Task: estimate the DFT-HSE06 result for Rb3B3O7 (space group P-1).
Answer: volume 17.0 Å³ per atom

Task: estimate the r2SCAN+U result for the point defect V_O⁰ in Ta₂Ni₂Mg₂O₉ (space group P3c1) (O-rich).
Answer: defect formation energy 6.07 eV